rutile titanium dioxide, iridium incorporated on the titanium sublattice, charge +2, spin 3/2, about D2h symmetry, nucleus: Ir with 6 O at 1.89 to 1.94 Å, part of the defect and with the most spin; DFT-HSE06 (remark: transition-metal guests' couplings missed their lab check; much of the isotropic part may be the PAW potential's error; the PAW potential made test molecules' isotropic parts too large; the orbital term is left out, and may be large; the isotropic part lacks core polarization; in a test radical the isotropic part was over 25% off the all-electron value); smallest-magnitude principal value of the ¹⁹³Ir hyperfine tensor -71.3 MHz; intermediate-magnitude principal value of the ¹⁹³Ir hyperfine tensor -71.7 MHz; iridium-193 hyperfine tensor eigenvalue with the largest absolute value -74.7 MHz
monoclinic hafnium oxide, iridium incorporated on the hafnium sublattice, charge -2, spin 1/2, about C1 symmetry, nucleus: Ir with 4 O at 1.93 to 2.08 Å and 1 Hf at 2.85 Å, part of the defect and with the most spin; DFT-HSE06 (remark: transition-metal guests' couplings missed their lab check; this charge is never the stable one; much of the isotropic part may be the PAW potential's error; the PAW potential made test molecules' isotropic parts too large; the orbital term is left out, and may be large; the isotropic part lacks core polarization; in a test radical the isotropic part was over 25% off the all-electron value); smallest-magnitude principal value of the ¹⁹³Ir hyperfine tensor -14.3 MHz; intermediate-magnitude principal value of the ¹⁹³Ir hyperfine tensor -18.2 MHz; iridium-193 hyperfine tensor eigenvalue with the largest absolute value -83.9 MHz